DFT results

Within WC, the orthorhombic ordered Mg$_{0.25}$Zn$_{0.75}$O(010) surface [Amm2] (film thickness 11.9 Å) is found to have an ionization potential of 5.95 eV. the trigonal ordered In$_{0.5}$Ga$_{0.5}$P(11$\bar{2}$0) surface [P3m1] (film thickness 10.0 Å) was studied in LAK, where its ionization potential equals 5.65 eV. Within PBE+D3(BJ), a free-standing 2D crystal of monoclinic Sb$_{2}$S$_{3}$ (antimony sulfide) [C2/m] (number of layers: 3) is found to have an ionization potential of 5.77 eV. Within rev-vdW-DF2, a free-standing 2D crystal of tetragonal MgPbO$_{2}$ [P4mm] (1 ML) (remark: doubtful) is found to have an ionization potential of 4.49 eV. A free-standing 2D crystal of orthorhombic ordered W$_{0.5}$Mo$_{0.5}$Se$_{2}$ [Pmma] (number of layers: 2) was studied in r2SCAN+rVV10, where its ionization potential equals 5.31 eV. The (10-11) surface of CaZn2As2 [P-3m1] (12.9 Å film) was studied in revPBE, where its ionization potential equals 4.54 eV. A free-standing 2D crystal of monoclinic HfSSe [C2/m] (number of layers: 3) was studied in PBE+D3(BJ), where its ionization potential equals 5.76 eV. Within r2SCAN+rVV10, a free-standing 2D crystal of monoclinic SnBiSbTe$_{4}$ [C2/m] (number of layers: 2) is found to have an ionization potential of 4.92 eV.